| crystal | symmetry | system | functional | remark | result |
|---|---|---|---|---|---|
| Ruddlesden-Popper-type Sr5Ti4O13 with 2 K and 2 Ta substituting for Sr and Ti, respectively, per 2 formula units | - | lowest-energy arrangement found, stress-free, space group C2, axes of the ideal Ruddlesden-Popper cell with a ≤ b | DFT (PBEsol) | the same calculation in r2SCAN+rVV10 missed its lab check; the cell is polar, so this may be a frozen ferroelectric's response | soft-mode frequency (E ∥ a) 32 cm-1; soft phonon frequency for polarization along b 32 cm-1; soft-mode frequency along the c axis 104 cm-1; soft-mode fraction of the ionic dielectric constant along a 0.14; proportion of the ionic dielectric response along b arising from the soft phonon 0.21; proportion of the ionic dielectric response along c arising from the soft phonon 0.18 |
| Ti(0001) with its terrace covered by 3.4 Cl per nm² | - | etch step *TiCl2 + *Cl → TiCl3(g) (the Ti is an adatom, and takes Cl from the terrace), 1.19 nm^2 surface supercell | r²SCAN+rVV10 | r2SCAN+rVV10's magnetism here may be an artefact | zero-point correction to the activation barrier (from an intermediate) -0.02 eV |
| zirconium carbide | Fm-3m | zirconium diffusion via vacancies, self-diffusion, chemical potentials bounded by the elemental phases or spontaneous vacancy formation, competing compounds not considered | DFT (r2SCAN) | this method missed its lab check; a lower resting form isn't counted; diffusion in real samples may be far faster | activation energy for diffusion including vacancy formation in the zirconium-rich limit 11.95 eV; activation energy for diffusion including vacancy formation in the carbon-rich limit 10.81 eV |
| amorphous GaZnO_x (Ga/Zn = 1/5) | - | O atom (bonded to 1 Ga and 2 Zn; 3.33 Å from the defect) at an O vacancy holding one H (charge +1; as H on metal; the missing O was bonded to 1 Ga and 2 Zn; nearest metals Ga at 1.7 Å, Zn at 1.9 Å, Zn at 2.1 Å, Ga at 3.2 Å and Zn at 3.2 Å) | DFT (r2SCAN) | such values missed their lab check; a learned potential made the glass | ¹⁷O C_Q 4.75 MHz; electric field gradient asymmetry parameter 0.34 |